An O atom (bonded to 2 In and 2 Zn; 3.54 Å from the defect) at interstitial H (charge -1; as a hydroxyl; nearest metals In at 2.6 Å, Zn at 2.7 Å, In at 2.7 Å, In at 2.7 Å and Zn at 2.8 Å) in a-InZnO (In:Zn = 2:1) was studied in r2SCAN meta-GGA (remark: such values missed their lab check; a learned potential made the glass; it may ionize in a larger cell; metals trap two of the electrons, and in HSE06 such forms are almost never as stable as charge +1; the sign means little, as η is near 1), where its ¹⁷O quadrupole coupling constant (C_Q) equals 2.78 MHz and its asymmetry ηQ of the quadrupole coupling tensor equals 0.98.

Within r²SCAN+rVV10, the etch step (*O)3Ti(OH) + HCl(g) → (*O)3TiCl + H2O(g) (HCl replacing OH; Ti in place of the reacting Si atom) on single-silanol-terminated (101) surface of α-cristobalite SiO2 with a hydroxyl density of 4.9 nm⁻² (simulation box with 1.63 nm² in-plane area) (remark: the saddle covers only a later part of the step; so low a frequency is only rough) is found to have a lower bound on the magnitude of the TS imaginary frequency of 88 cm⁻¹.

Within PBEsol ΔSCF on r²SCAN+rVV10 geometries, a surface O atom (bonded to Al, and to Ta of the adsorbate; level with the adsorbate-free surface's top heavy atom) beside intact adsorbed TaCl5 on a-Al2O3 (7.2 OH/nm²) (adsorbed at a surface density of 0.90 × 10¹⁴ per cm²) (remark: its lab check passed, but had no case like this; one small patch, and a learned potential made the glass; the surface is metastable, as it has a lower form; a bond of the surface opens) is found to have an O 1s binding energy (referenced to the vacuum level of the adsorbate-free surface, calibrated to one measured line) of 535.35 eV and an O 1s binding energy shift relative to the substrate peak of -0.69 eV.

NH2(ads) → NH(ads) + H(ads) on the Cu(111) surface was studied in RPBE//rev-vdW-DF2 (remark: not checked against measurements), where its surface reaction energy ΔE, each adsorbate in its own cell equals 0.52 eV.

an isolated neutral N–Cl atom pair (lowest electronic state found, interaction energy divided by the bare nuclear Coulomb repulsion) was studied in scalar-relativistic r²SCAN (remark: not checked against measurements), where its screening function at an interatomic distance of 1.4 Å equals -0.00184.

Within rev-vdW-DF2, a 3-layer stack of GaSe in AbbA CaaC AccA stacking (stacking listed bottom to top, anions in uppercase) (remark: not checked against measurements) is found to have a lattice constant (fixed at the monolayer value) of 3.783 Å, an interlayer binding energy per interface of 15.55 meV/Å², an electrostatic potential of the top vacuum region relative to the bottom one of 23.6 mV and an out-of-plane 2D polarization (positive upward) of 0.209 pC/m.

Within r2SCAN meta-GGA, Ru at the Hf position in monoclinic HfO2 (P21/c) (overall spin moment 1 μB when the defect charge is -3, 0 μB when it is -4, metastable arrangement when it is -3) (remark: one charge is never the lowest (negative U); the carrier changes its orbital on the way; one vibration describes it poorly; the host also self-traps holes; such barriers missed their lab check, and real ones can be far lower) is found to have a Marcus barrier for hole capture in charge state -4 of 0.85 eV.

the gas-phase EI fragmentation pathway IrO2H + e⁻ → IrO2 + H⁺ + 2e⁻ was studied in B2GP-PLYP-D3(BJ)//ωB97X-D3(BJ) (remark: not checked against measurements), where its minimum energy thermochemically required for the reaction at 0 K equals 17.05 eV.

aqueous Ge-Si scission with HF2⁻ as the etching species (Ge(SiH3)2(OH)-SiH3 cluster for SiGe) (adduct-free direct pathway, 1 M etchant, 3 added explicit waters) was studied in ωB97M-V/C-PCM//B3LYP-D4 (remark: this method missed its lab check), where its G(reactant complex) − G(separated reactants) at 25 °C equals 22.0 kJ/mol and its ΔG of the product complex vs. separated reactants (25 °C) equals -4.9 kJ/mol.

An O atom (bonded to 3 In; 3.93 Å from the defect) at an O vacancy holding one H (charge +1; as H on metal; the missing O was bonded to 1 In, 1 Ga and 2 Zn; nearest metals Zn at 1.9 Å, Zn at 2.0 Å, Ga at 2.9 Å, Ga at 3.0 Å and In at 3.7 Å) in non-crystalline In–Ga–Zn oxide with [In]:[Ga]:[Zn] = 4:2:3 was studied in r2SCAN meta-GGA (remark: such values missed their lab check; a learned potential made the glass; includes a lasting rearrangement of the glass), where its ¹⁷O quadrupole coupling constant (C_Q) equals 6.10 MHz and its asymmetry ηQ of the quadrupole coupling tensor equals 0.15.

Within RPBE, Mo4 cluster on Mo(110) (prior to any reaction with the substrate) (remark: the same calculation in r2SCAN+rVV10 missed its lab check) is found to have an energy of the heaped or upright form less the flat-lying form of 1.99 eV.

The reaction SiHCl3(g) + H* → SiHCl2* + HCl(g) (exchange with a surface group; the two bonds swap partners) at a surface Si atom at a step's edge on H-covered Si(001)-2×1 with unrebonded SB steps (4.73 nm² cell) was studied in RPBE//r²SCAN+rVV10 (remark: not checked against measurements), where its surface reaction barrier from the adsorbed reactant, E_act equals 2.80 eV, its ETS relative to separated reactants equals 3.03 eV, its Ea,rev (from adsorbed products) equals 1.59 eV and its ΔE‡_overall, largest rise from any state to a subsequent one, desorption step included equals 3.03 eV.

Within PBEsol on rescaled r²SCAN geometries, oxygen trapped by the nickel vacancy in Ni3Si (Pm-3m) (1 Si and 2 Ni around O, counting Ni vacancy formation relative to pure Ni, O supplied by H2O with loss of H2) (remark: not checked against measurements) is found to have an energy of solution ΔE_sol (ZPE not included) of 3.91 eV and a solution energy with zero-point vibrational energy (ZPVE) evaluated at the r2SCAN level of 3.69 eV.

gaseous GeH2(py)⁻ (doublet, anion of: dihydrido(pyridine)germanium) was studied in ωB97X-D3(BJ), where its Hirshfeld charge on Ge equals -0.16 e, its Hirshfeld charge per terminal H on the central Ge atom equals -0.16 e, its Hirshfeld charge on the pyridine ligand equals -0.53 e, its Hirshfeld spin population on the Ge atom equals 0.01, its Hirshfeld spin density on each terminal H of the central Ge atom equals 0.01 and its Hirshfeld spin population on the pyridine ligand equals 0.98.

Within r²SCAN on HSE06 geometries, a hafnium–oxygen divacancy (V_{Hf}–V_{O}) in HfO4Zr (Pc) (polar orthorhombic phase, Hf and Zr in alternate (001) planes, charge -3, spin 1/2, on the O site with 2 Hf and 1 Zr at a mean 2.11 Å, about C1 symmetry, nucleus: O with 2 Hf at 2.05 to 2.25 Å and 2 Zr at 2.15 to 2.27 Å, 5.44 Å from the atom with the most spin) (remark: in a test radical the isotropic part was over 25% off the all-electron value) is found to have a ¹⁷O A_iso of -12.6 MHz and an axial component of the ¹⁷O hyperfine tensor, (A∥ − A_iso)/2 of -1.58 MHz.

h-BN-like Al0.83Sc0.17N with 33.3% Ga substitution on the cation sublattice, layers constrained to be planar (unstressed, disorder represented by a single Al24Ga16Sc8N48 quasirandom cell) was studied in r²SCAN+rVV10, where its CN_eff(N) equals 4.4 and its average first-shell bond length of N equals 1.989 Å.